[HISS] Cr5Mn in C2/m: calculated band gap = 0.00 eV